Calculated properties

reaction Ru(MeCp)2* → Ru(cyclo[C(CH2)CHCHCHCH])(MeCp)* + H* on Ru(0001) precovered with 10.1 H per nm², A = 1.59 nm²; harmonic transition-state theory on rev-vdW-DF2 (remark: this method missed its lab check on clean surfaces' barriers; the search may have missed a lower arrangement of the layer; any barrier to entering the layer is left out; may be too fast, as any rise to the separated fragments isn't counted); log10 of the reactive sticking probability at 300 °C, assuming no blocking by the layer 0.0
initially bare 4H-SiC(11-20), after adsorbing 3.7 HCl per nm², 1.07 nm² cell; r2SCAN+rVV10; avg. Bader partial charge, added H on 1 C 0.09 e; average H-C distance for added H with 1 bonded C neighbors 1.095 Å
•N≡Ga3 center near the interface of Al2SiO5 on GaN(0001), 1.1 Å into the GaN from interface 2, the N face, (000-1), of GaN against Al2SiO5, total charge 0, reaction: N-H + H′2 → N-H′ + HH′; HISS + transition-state theory with a kT/h prefactor (remark: one path at one site in one model; not checked against measurements); log₁₀ of the forward reaction rate (s⁻¹) including zero-point energy at 125 °C -6.7; log₁₀ of the forward reaction rate (s⁻¹) including zero-point energy at 400 °C 1.5; base-10 logarithm of the reverse rate constant (s⁻¹) including zero-point energy at 125 °C -6.7; base-10 logarithm of the reverse rate constant (s⁻¹) including zero-point energy at 400 °C 1.5
the aqueous equilibrium [Hg(C2H7NO)(H2O)3]²⁺ + C2H7NO ⇌ [Hg(C2H7NO)2]²⁺ + 3 H2O, ligand, in any protonation state: ethanolamine; ωB97M-V/SMD//B3LYP-D4 with 12 explicit outer waters plus a DLPNO-CCSD(T) correction found without them (remark: the same calculation in ωB97M-V/SMD missed its lab check; the method's mean absolute error on like measurements is 2.3 log units); base-10 logarithm of the binding constant K at 25 °C 12.3
amorphous ternary oxide containing gallium and zinc in a mole ratio of 1 to 5, Ga atom (bonded to 4 O; 3.21 Å from the defect) at an O vacancy holding one H (charge -1; as H on metal; the missing O was bonded to 4 Zn; nearest metals Zn at 1.6 Å, Zn at 1.8 Å, Zn at 2.1 Å, Zn at 2.3 Å and Zn at 3.1 Å); HSE06 on r2SCAN geometries (remark: such values missed their lab check; a learned potential made the glass; it may ionize in a larger cell; metals trap two of the electrons, and in HSE06 such forms are almost never as stable as charge +1; the sign means little, as η is near 1); quadrupole interaction constant C_Q of the ⁷¹Ga nucleus 11.4 MHz
reaction 6 [AlH(CH3)2]2(g) + 1/2 [ScCl3]2(g) → Al3Sc(s) + 6 Al(CH3)3(g) + 3 Al(CH3)2Cl(g) + 6 H2(g); RPBE//rev-vdW-DF2 (remark: this method missed its lab check, putting depositions too far uphill); electronic energy of reaction 3.17 eV; reaction free energy at 200 °C with each gas at 1 bar -2.97 eV; reaction free energy at 300 °C with each gas at 1 bar -4.15 eV; reaction free energy at 400 °C with each gas at 1 bar -5.32 eV
amorphous In-Ga-Zn-O (In:Ga:Zn = 1:2:1), O atom (bonded to 1 In, 2 Ga and 1 Zn at 1.92 to 2.18 Å), non-defective cell, melt-quench realization 8; LAK on r2SCAN geometries (remark: such values missed their lab check; a learned potential made the glass); oxygen-17 quadrupolar coupling C_Q -1.27 MHz
reaction CH3C(CH2)C(CH3)CH3* → dmbd* + H* on Al/Ru-terminated RuAl(110), dmbd: 2,3-dimethylbutadiene; rev-vdW-DF2; r(C···H) of the scissile bond in the transition structure 1.35 Å; magnitude of the TS imaginary frequency with the slab atoms held fixed 341 cm⁻¹; q_ads(TS), net Bader charge -0.39 e; ZPE correction to the forward barrier -0.07 eV
Al2O3-on-GaN heterostructure with (0001) substrate orientation, O atom (bonded to 3 Al at 1.75 to 1.92 Å; 2.6 Å from the defect's centre; 2.8 Å into the amorphous Al2O3 from the interface at the Ga face (0001) of GaN) at an O vacancy with added 2 F (charge 0; 0.7 Å into the amorphous Al2O3 from the interface at the Ga face (0001) of GaN) in a stack; PBEsol ΔSCF on HSE06 geometries (remark: atoms' shifts narrowly missed their lab check; one small model of the interface; the glass has partly ordered); EB − ⟨EB⟩ for O 1s (average taken inside the amorphous Al2O3 without the defect) -0.06 eV; oxygen 1s chemical shift excluding final-state screening, referred to the average photoemission line inside the amorphous Al2O3 film without the defect 0.01 eV; final-state term in ΔEB(O 1s), taking the interior mean of the defect-free amorphous Al2O3 as zero -0.07 eV
amorphous In-Ga-Zn oxide (In:Ga:Zn = 1:3:6), O atom (neighbours Zn at 1.95 Å (which has 4 O), Zn at 2.00 Å (4 O), Zn at 2.11 Å (4 O), In at 2.52 Å (4 O); 4.33 Å from the defect) at an O vacancy holding one H (charge 0; as H on metal; the missing O was bonded to 1 In, 1 Ga and 2 Zn; nearest metals Ga at 1.9 Å, Zn at 2.0 Å, Zn at 2.3 Å, In at 2.8 Å and Ga at 3.6 Å); LAK on r2SCAN geometries (remark: a learned potential made the glass; it may ionize in a larger cell; this form is never the stable one in HSE06); s-projected atomic spin population (PAW sphere) 0.016 electrons; p-orbital spin population in the atom's PAW sphere 0.079 electrons
amorphous In-Ga-Zn-O (In:Ga:Zn = 1:1:2), Zn atom (with a share of the trapped electrons; neighbours O at 1.99, 2.02 and 2.13 Å; nearest metal Zn at 2.50 Å; 1.62 Å from the defect) at an O vacancy (charge 0; the missing O was bonded to 1 In and 2 Zn; nearest metals Zn at 1.6 Å, Zn at 1.6 Å, In at 2.1 Å, Zn at 2.8 Å and In at 3.0 Å); LAK on r2SCAN geometries (remark: such values missed their lab check; a learned potential made the glass); C_Q (e²qQ/h) of ⁶⁷Zn 14.8 MHz; ηQ 0.67
decomposition of chemisorbed or physisorbed SiCl3F to surface-bound SiCl2F and Cl on Co/Si-terminated CoSi2(110); harmonic transition-state theory on RPBE//rev-vdW-DF2; log10 of the backward rate constant in site⁻¹ s⁻¹ at 300 °C and unit coverages 1.6; log10 of the reactive sticking probability at 300 °C -13.0
HfSSe (Se-Hf-S from the bottom) on ZrS2 bilayer sliding from AbC AcB to AbC BaC stacking, stacking listed bottom to top, anions in uppercase, layers strained to a common in-plane lattice constant; HSE06-D3(BJ) on r2SCAN+rVV10 geometries (remark: not checked against measurements); change in the electrostatic potential step (top vacuum minus bottom vacuum) -79.1 mV; 2D switchable OOP polarization (half the absolute change in dipole moment per area) 0.350 pC/m
bare Si(100), with buckled dimers (p(2×2)), I atom (bonded to Ti, and to Si of the surface; one of 3 alike) of intact adsorbed TiI4, coverage 0.85 per nm²; r2SCAN+rVV10 (remark: at best metastable, as a reacted form is lower); d_I-Ti 2.95 Å; I–Si(surf) bond length 2.61 Å; height along the surface normal, measured from the adsorbate-free slab's topmost heavy atom 2.0 Å
polar orthorhombic HfO2 (space group 29) with cation-site Y at 6.25% and compensating O vacancies on 1.56% of the O sublattice, epitaxial constraint: polar phase (001), biaxial strain +1%, orientation of lowest energy for this phase, 1 SQS, Hf30Y2O63; r2SCAN+rVV10 (remark: not checked against measurements); energy relative to the polar o-phase (Pca2_1) film -5.9 meV per formula unit
ligand redistribution Ti(C2H5)2F2(g) + Zn(C2H5)2(g) → Ti(C2H5)3F(g) + Zn(C2H5)F(g); PW6B95-D3(BJ)//ωB97X-D3(BJ) (remark: not checked against measurements); H(products) − H(reactants) at 298 K 104.8 kJ/mol
boron diffusion along the Σ5 (310)[001] symmetric tilt grain boundary in fcc iridium; RPBE (remark: the same calculation in r2SCAN missed its lab check); ΔE for moving the solute from its most stable bulk Ir site to the segregation site (negative = downhill) -1.60 eV
GaEt3 adsorbed on bare monoclinic HfO2(001), adsorbed as the whole molecule, 0.95 per square nanometre; rev-vdW-DF2//r2SCAN+rVV10 (remark: not checked against measurements; the surface is metastable, as it has a lower form); E_slab+ads − E_slab − E_ads,free -1.49 eV
clean beta-phase Si3N4(10-10) substrate after SiH2Cl2 adsorption, coverage 0.76 per nm², reacted: split into SiH2Cl (on N) and Cl (on Si), 1 Si-Cl bond opened; rev-vdW-DF2//r2SCAN+rVV10 (remark: not checked against measurements; other products may be lower); E_ads for reactive adsorption from the gas phase (negative if exothermic) -3.92 eV
thermal ALD of Ni on Ni(111) from Ni(Me-amd)2, then H2O2, doses: 10 Pa for 2 s then 100 Pa for 10 s, with 5 s purges, Me-amd: N,N'-dimethylacetamidinate; a mean-field microkinetic model on optB88-vdW//rev-vdW-DF2 (worse than guessing on published processes) (remark: this model missed its lab check; the model has no sink for the precursor's carbon, so any that stays limits growth); low-temperature edge of the ALD window for temperatures scanned from 50 to 400 °C 275 °C
missing O atom with N added, near the boundary of amorphous HfO2 on amorphous SiO2 (model 2), 1.0 Å deep in a-HfO2, measured from interface 1; r²SCAN (remark: one site in one model; a lower structure may be missing; not checked against measurements); Eb(N) at constant q = +2 (vs. free N atom, Eb > 0 means bound) 2.22 eV; E_bind of N (isolated-atom reference, positive = stable against loss of the atom), EF at mid-gap of amorphous HfO2 5.45 eV
amorphous In-Ga-Zn oxide (In:Ga:Zn = 1:4:1), Ga atom (bonded to 4 O; 3.28 Å from the defect) at an O vacancy holding one H (charge +1; as H on metal; the missing O was bonded to 1 In, 1 Ga and 1 Zn; nearest metals Ga at 1.9 Å, In at 2.2 Å, Zn at 2.2 Å, Ga at 3.4 Å and Ga at 3.6 Å); r²SCAN (remark: not checked against measurements; a learned potential made the glass; without the cell's charged background, about 0.2 eV higher per unit of positive charge; with the core hole its sign may differ); initial-state Ga 1s binding energy relative to the average for gallium in the defect-free film -0.20 eV; Ga 1s binding energy shift in the initial-state approximation, relative to the same atom without the defect 0.06 eV
quartz (silica) [P3_221, trigonal], Zr_Si–Hf_Si center, lowest-energy structure taken separately for each charge; DD-r2SCAN (remark: the supercell may bias an open shell's anisotropy; depends on the cell's size; not checked against measurements); slope of defect formation energy vs. (001) biaxial tensile strain, charge state +1, Fermi level at VBM -106 meV/%; strain derivative of the defect formation energy for uniaxial stress along [100] (tensile strain positive), charge state +1, EF at the VBM, minimum over defect orientations -91 meV/%; upper limit over orientations of the formation energy vs. tensile strain slope, uniaxial stress along [100], charge +1, Fermi energy at the valence band edge -4 meV/%
gas-phase protolysis Ti(CH3)2Cp2 + HCOOH → Ti(HCOO)(CH3)Cp2 + CH4; ωB97M-V//ωB97X-D3(BJ) (remark: this method missed its lab check on activation energies); singlet TS enthalpy relative to isolated reactants (T = 298 K) 37.2 kJ/mol
polar orthorhombic (Pca21) HfO2 with Sc on 6.25% of the cation sites and H on 3.12% of the anion sites, stress-free, one quasi-random Hf30Sc2O62H2 cell, uniform polarization reversal with the polar and spacer layers swapping roles; r²SCAN (remark: not checked against measurements; another path to the same state is lower); energy barrier for polarization reversal 75.4 meV per formula unit
O vacancy with added SH near the interface of amorphous HfO2 on amorphous In2O3, 0.6 Å deep in a-In2O3, measured from interface 1; HSE06 (remark: one site in one model; the passivant doesn't stay bonded at the defect; its depth differs with its charge; this method missed its lab check); isotropic S-33 hyperfine coupling constant of the atom with the largest spin density, charge state +6 40.3 MHz
polar orthorhombic (Pca21) HfO2 with Ti on 6.25% of the cation sites, (111) film at -2% biaxial strain, one quasi-random Hf30Ti2O64 cell, uniform polarization reversal with oxygen crossing the cation planes, through Pbcm; r²SCAN (remark: not checked against measurements); energy barrier for polarization reversal 147.1 meV per formula unit; energy of the switched state relative to the initial state, with the dopant sites unchanged -3.8 meV per formula unit; c-axis spontaneous polarization, half the polarization change on switching 68.1 μC/cm2
cubic BN (F-43m) with Zn on 1.56% of the B sites (1.3×10²¹ cm⁻³), periodic array of neutral dopants, at the undoped r2SCAN lattice, no spin-orbit coupling; HSE06 on r2SCAN geometries (remark: not checked against measurements); calculated undoped host band gap 5.786 eV
wurtzite GaN [P63mc], Sn on Ga's site next to interstitial H, net spin 0 μB at charge +2 and 1 μB at charge +1, in a metastable form at charge +2; DD-r2SCAN (remark: one charge is never the lowest (negative U); the pair isn't bound at some charges; from an extrapolated curve; such values missed their lab check); Franck–Condon shift dFC in charge state +1, from the geometry of charge state +2 1.65 eV
fivefold site of ScF3(100), ligand transfer F* + In(CH3)3 → CH3* + InF(CH3)2, which hands CH3 to a top Sc atom (originally bonded to 5 F), cell area 1.62 nm²; rev-vdW-DF2//r2SCAN+rVV10 (remark: r2SCAN+rVV10 missed its lab check on barriers; no saddle was found; the product has a lower form); barrier height measured from the adsorbed state 3.08 eV
the aqueous cleavage of the Hf-O bond of HfF3-OHf(OH)3 (a cluster model of HfO2) by OH⁻, 3 further explicit waters, etchant at 1 mol/L, hydrolysis; PBE0-D3(BJ)/SMD//B3LYP-D4 (remark: this method missed its lab check; the change with temperature is unreliable; the metal has fewer neighbors than in many solids, so may react far more easily than its film; the metal may hold too few waters; ωB97M-V's barriers on metals are below measured ones; forms with a further bridge, which can be much lower, were left out); log10 of the per-bond transition state theory rate in s⁻¹ at 80 °C in 1 M etchant 3.7
gas-phase reaction NbF4I + HI → NbF3I2 + HF; ωB97M-V//ωB97X-D3(BJ) (remark: this method missed its lab check on transition metals' reaction enthalpies); H(products) − H(reactants) at 298 K 45.3 kJ/mol; reaction Gibbs energy ΔrG at 100 °C and 1 bar 47.9 kJ/mol; reaction Gibbs energy ΔrG at 200 °C and 1 bar 48.8 kJ/mol; reaction Gibbs energy ΔrG at 300 °C and 1 bar 49.7 kJ/mol; reaction Gibbs energy ΔrG at 400 °C and 1 bar 50.5 kJ/mol